First-principles data

At the PBEsol level, KPuCO$_5$ [#194] shows a highest spin moment of any atom of 2.366 μ_B.
At the PBEsol+DMFT level, a (010) slab of VRuO$_3$ [#2] (4.2 Å film) shows a largest screened d-shell local moment in the paramagnetic phase of 0.038 μ_B and a largest equal-time local magnetic moment of any d shell of 1.519 μ_B.
At the HSE06 level, Mg$_6$Zn$_3$HgS$_2$Te$_8$ [#8] shows an electron effective mass of 0.22 m0.
At the r²SCAN+D4 level, an atomically thin sheet of Th$_2$S$_2$SeH$_2$ shows an ionisation energy of 7.50 eV.
According to PET-OMat-S (machine-learned potential), SrFeRhAs$_2$ [#119] has a G$_H$ of 30.11 GPa, a Young's modulus (Voigt–Reuss–Hill average) of 78.71 GPa, an elastic stiffness coefficient c$_{11}$ of 133.3 GPa, an elastic stiffness coefficient c$_{12}$ of 53.92 GPa, an elastic stiffness coefficient c$_{13}$ of 50.25 GPa and an elastic stiffness coefficient c$_{33}$ of 70.84 GPa.
According to GFN1-xTB (tight binding), WMo$_2$SnS$_8$ [#156] (remark: doubtful: it relaxed to a cell whose proportions differ from the given one's by over 8%) has a D(E) averaged from about 0.4 eV below to about 0.4 eV above E$_F$ of 0.040 states/eV per atom.
At the r²SCAN-L level, Ti$_3$SiGe$_5$ [#5] (remark: doubtful: it includes the strain energy of another functional's geometry) shows an enthalpy of formation of -0.32 eV/atom.
According to PBEsol, TiPdGe [#187] has a D(E) averaged from about 0.2 eV below to about 0.2 eV above E$_F$ of 0.552 states/eV per atom and a Fermi velocity averaged over the Fermi surface of 3.490 10⁵ m/s.